When B1 BaTe is calculated with HSE06, the calculated electronic band gap is 2.3 eV.